Computed values

An O atom (bonded to 1 In, 1 Ga and 2 Zn; 2.86 Å from the defect) at an O vacancy holding one H (charge +1; as H on metal; the missing O was bonded to 1 In, 1 Ga and 2 Zn; nearest metals Ga at 2.0 Å, Zn at 2.2 Å, Zn at 2.4 Å, In at 3.0 Å and Ga at 3.1 Å) in amorphous InGaZnO4 was studied in r2SCAN meta-GGA (remark: not checked against measurements; a learned potential made the glass; without the cell's charged background, about 0.2 eV higher per unit of positive charge; with the core hole its sign may differ), where its initial-state O 1s core-level binding energy shift relative to the O average in the defect-free film equals -0.34 eV and its O 1s BE shift (initial state only, same atom, defective minus pristine) equals -0.15 eV.